Simulation summary

At the r2SCAN-D4//ωB97X-D3(BJ) level, the H⁻ + RuF2⁺ ion-pair channel of gas-phase RuHF2 under electron impact (remark: not checked against measurements) shows a thermochemical threshold energy at 0 K of 12.01 eV.
According to HSE06 + transition-state theory with a kT/h prefactor, a Ga dangling bond (backed by two As and one O) near the interface of Al2O3 on cation-terminated In0.5Ga0.5As(001) (0.5 Å into the In0.5Ga0.5As from interface 1, the upper cation-terminated (001) face of In0.5Ga0.5As against Al2O3, total charge 0, reaction: Ga-H → bare Ga + H in a nearby bond) (remark: one path at one site in one model; the bonds that change differ from those named; not checked against measurements) has a log10 of the zero-point-corrected forward rate per second (at 125 °C) of -8.8 and a log10 of the zero-point-corrected forward rate per second (at 400 °C) of 0.3.